{"formula": "LuNi2B2C", "sg": "I4/mmm", "case": "(1 0 0) face, d_slab = 8.7 Å", "xc": "PBEsol", "remark": "doubtful: it includes the strain energy of another functional's geometry", "surface formation energy [J m⁻²]": 2.77}
{"formula": "Al2AsBi", "sg": "P3m1", "case": "(11-20) surface, 10.7 Å film", "xc": "LAK", "remark": "doubtful: it includes the strain energy of another functional's geometry", "surface formation energy [J m⁻²]": 0.42}
{"formula": "NaCl-type SrSe", "case": "(1 1 0) face, d_slab = 19.7 Å", "xc": "LDA", "remark": "doubtful: it includes the strain energy of another functional's geometry", "surface formation energy [J m⁻²]": 0.88}
{"formula": "KNa2AsO4", "sg": "I-42m", "case": "(1 0 0) face, d_slab = 5.7 Å", "xc": "r2SCAN+D3(BJ)-ATM", "remark": "doubtful: it includes the strain energy of another functional's geometry", "surface formation energy [J m⁻²]": 0.64}
{"formula": "Cs3BrI2", "sg": "P4/mmm", "case": "(1 1 0) face, d_slab = 6.3 Å", "xc": "PBEsol", "surface formation energy [J m⁻²]": 0.13}
{"formula": "YInN2 (yttrium indium nitride)", "sg": "I4_1/amd", "case": "(0 0 1) face, d_slab = 4.7 Å", "xc": "MACE-MPA-0 (machine-learned potential)", "surface formation energy [J m⁻²]": 0.88}
{"formula": "WTa2", "sg": "Fmmm", "case": "(010) surface, 9.2 Å film", "xc": "EAM (force field)", "surface formation energy [J m⁻²]": 2.16}
{"formula": "CdS (cadmium sulfide)", "sg": "P6_3mc", "case": "(10-10) face, d_slab = 7.3 Å", "xc": "WC", "surface formation energy [J m⁻²]": 0.48}
{"formula": "hexagonal CsMgCl3", "sg": "P63/mmc", "case": "(11-20) surface, 11.2 Å film", "xc": "PBE", "surface formation energy [J m⁻²]": 0.15}
{"formula": "TaVP2 (tantalum vanadium phosphide)", "sg": "Imm2", "case": "(0 1 0) face, d_slab = 6.6 Å", "xc": "r2SCAN", "remark": "doubtful: it includes the strain energy of another functional's geometry", "surface formation energy [J m⁻²]": 2.74}
{"formula": "Ag3In intermetallic", "sg": "P-6m2", "case": "(11-20) face, d_slab = 4.6 Å", "xc": "PBE", "surface formation energy [J m⁻²]": 0.65}
{"formula": "InC", "sg": "P63/mmc", "case": "(0001) surface, 5.0 Å film", "xc": "PBEsol", "surface formation energy [J m⁻²]": 0.55}
{"formula": "Mg3P2 (magnesium phosphide)", "sg": "P-3m1", "case": "(11-20) face, d_slab = 10.3 Å", "xc": "PBEsol", "surface formation energy [J m⁻²]": 0.96}
{"formula": "wurtzite MgO", "case": "(10-10) face, d_slab = 14.3 Å", "measured": "MgO (Fm-3m): mean surface energy = 1 J/m² (298 K, in vacuum or inert gas)", "xc": "PBE", "remark": "doubtful: it includes the strain energy of another functional's geometry", "surface formation energy [J m⁻²]": 1.43}
{"formula": "C54-TiSi2", "case": "(0 0 1) face, d_slab = 6.4 Å", "xc": "r2SCAN", "remark": "doubtful: it includes the strain energy of another functional's geometry", "surface formation energy [J m⁻²]": 2.02}
{"formula": "Pt2GeSi", "sg": "P2_1/m", "case": "(0 1 0) face, d_slab = 5.5 Å", "xc": "PET-OMAD-S (machine-learned potential)", "surface formation energy [J m⁻²]": 1.48}
{"formula": "Ta2NbC3 (tantalum niobium carbide)", "sg": "C2/m", "case": "(1 0 0) face, d_slab = 6.7 Å", "xc": "PBE", "remark": "doubtful: it includes the strain energy of another functional's geometry", "surface formation energy [J m⁻²]": 1.60}
{"formula": "TaNb2P3 (tantalum niobium phosphide)", "sg": "P-6m2", "case": "(11-20) face, d_slab = 8.3 Å", "xc": "SevenNet-0 (machine-learned potential)", "surface formation energy [J m⁻²]": 1.86}
{"formula": "Zr3VO8 (zirconium vanadium oxide)", "sg": "Immm", "case": "(0 0 1) face, d_slab = 10.2 Å", "xc": "PBE", "surface formation energy [J m⁻²]": 0.53}
{"formula": "Mg3STe2", "sg": "P3m1", "case": "(11-20) face, d_slab = 8.7 Å", "xc": "r2SCAN", "remark": "doubtful: it includes the strain energy of another functional's geometry", "surface formation energy [J m⁻²]": 0.35}
{"formula": "ZrTiSi4 (zirconium titanium silicide)", "sg": "Amm2", "case": "(0 1 0) face, d_slab = 3.6 Å", "xc": "PBEsol", "surface formation energy [J m⁻²]": 2.24}
{"formula": "B20 PtAl", "case": "(0 0 1) face, d_slab = 7.4 Å", "xc": "PBEsol", "remark": "doubtful: it includes the strain energy of another functional's geometry", "surface formation energy [J m⁻²]": 1.80}
{"formula": "Sr3P4 (strontium phosphide)", "sg": "Fdd2", "case": "(0 1 0) face, d_slab = 8.6 Å", "xc": "r2SCAN", "surface formation energy [J m⁻²]": 0.60}
{"formula": "MgZnO2 (magnesium zinc oxide)", "sg": "P3m1", "case": "(11-20) face, d_slab = 9.9 Å", "xc": "PBE", "surface formation energy [J m⁻²]": 1.11}
{"formula": "TaMnIrAl", "sg": "F-43m", "case": "(110) surface, 4.3 Å film", "xc": "SevenNet-l3i5 (machine-learned potential)", "surface formation energy [J m⁻²]": 1.87}
{"formula": "CaCo2P2 (calcium cobalt phosphide)", "sg": "I4/mmm", "case": "(1 0 0) face, d_slab = 7.6 Å", "xc": "LDA", "remark": "doubtful: it includes the strain energy of another functional's geometry", "surface formation energy [J m⁻²]": 1.64}
{"formula": "InGaSbBi", "sg": "R3m", "case": "(11-20) face, d_slab = 9.1 Å", "xc": "PET-MAD-S 1.6 (machine-learned potential)", "surface formation energy [J m⁻²]": 0.38}
{"formula": "Li3Al2GaO6 (lithium aluminum gallium oxide)", "sg": "C2/m", "case": "(0 1 0) face, d_slab = 8.5 Å", "xc": "PBEsol", "surface formation energy [J m⁻²]": 2.07}
{"formula": "NbAs2 (niobium arsenide)", "sg": "C2/m", "case": "(1 0 0) face, d_slab = 8.2 Å", "xc": "PBEsol", "remark": "doubtful: it includes the strain energy of another functional's geometry", "surface formation energy [J m⁻²]": 1.59}
{"formula": "ε-Ti2N", "sg": "P4_2/mnm", "case": "(1 0 0) face, d_slab = 12.4 Å", "xc": "PET-MAD-S 1.6 (machine-learned potential)", "surface formation energy [J m⁻²]": 2.97}
{"formula": "CaMnSi (calcium manganese silicide)", "sg": "P4/nmm", "case": "(1 0 0) face, d_slab = 3.9 Å", "xc": "MACE-MPA-0 (machine-learned potential)", "surface formation energy [J m⁻²]": 1.16}
{"formula": "Ti2GeSi3", "sg": "C2", "case": "(1 0 0) face, d_slab = 6.3 Å", "xc": "PBE", "remark": "doubtful: it includes the strain energy of another functional's geometry", "surface formation energy [J m⁻²]": 1.78}